Computed values

r2SCAN run on ZnEuPH (#186) finished: quadrupole coupling size (Zn) = 1.56 MHz, highest NQR line (Zn) = 0.468 MHz, field gradient Vzz (P) = -4.46 ×10²¹ V/m², field gradient's asymmetry (P) = 0.00, field gradient Vzz (H) = 0.37 ×10²¹ V/m², field gradient's asymmetry (H) = 0.00
r2SCAN run on Pd5GeSb (#123) finished: quadrupole coupling size (Sb) = 34.0 MHz, highest NQR line (Sb) = 10.2 MHz
r2SCAN run on LuNaO2 (#166) finished: quadrupole coupling size (Lu) = 1201 MHz, highest NQR line (Lu) = 257 MHz, field gradient Vzz (O) = 0.091 ×10²¹ V/m², field gradient's asymmetry (O) = 0.00, quadrupole coupling size (O) = 0.057 MHz, highest NQR line (O) = 0.017 MHz
r2SCAN run on IrRhVMg (#99) finished: quadrupole coupling size (V) = 0.853 MHz, highest NQR line (V) = 0.183 MHz, field gradient Vzz (Rh) = 5.41 ×10²¹ V/m², field gradient's asymmetry (Rh) = 0.00
r2SCAN+rVV10 run on SnSrRbSe3 (#63) finished: quadrupole coupling size (Sr) = 18.8 MHz, highest NQR line (Sr) = 3.08 MHz, field gradient Vzz (Sn) = 12.4 ×10²¹ V/m², field gradient's asymmetry (Sn) = 0.43
r2SCAN run on CuIr4La2Si3 (#115) finished: quadrupole coupling size (Cu) = 5.64 MHz, highest NQR line (Cu) = 2.82 MHz
r2SCAN run on ScMgNb (P4/nmm) finished: quadrupole coupling size (Mg) = 1.58 MHz, highest NQR line (Mg) = 0.473 MHz, field gradient Vzz (Nb) = 8.89 ×10²¹ V/m², field gradient's asymmetry (Nb) = 0.00, quadrupole coupling size (Nb) = 68.8 MHz, highest NQR line (Nb) = 11.5 MHz
r2SCAN run on AgBa2O2Cl2 (#139) finished: quadrupole coupling size (Cl) = 0.540 MHz, highest NQR line (Cl) = 0.270 MHz
r2SCAN run on Co4BaGe6 (#121) finished: quadrupole coupling size (Co) = 36.1 MHz, highest NQR line (Co) = 7.33 MHz
r2SCAN+U run on CoBa2TeO6 (#225) finished: quadrupole coupling size (Co) = 80.5 MHz, highest NQR line (Co) = 17.2 MHz, field gradient Vzz (Te) = -0.24 ×10²¹ V/m², field gradient's asymmetry (Te) = 0.72, field gradient Vzz (O) = 12.8 ×10²¹ V/m², field gradient's asymmetry (O) = 0.04
r2SCAN+U run on NiNaRb2F6 (#139) finished: quadrupole coupling size (Na) = 1.73 MHz, highest NQR line (Na) = 0.866 MHz, field gradient Vzz (Ni) = 15.6 ×10²¹ V/m², field gradient's asymmetry (Ni) = 0.00, quadrupole coupling size (Ni) = 61.1 MHz, highest NQR line (Ni) = 30.6 MHz
r2SCAN+rVV10 run on C3H10BaNO9P3 (#2) finished: quadrupole coupling size (N) = 0.977 MHz, highest NQR line (N) = 0.772 MHz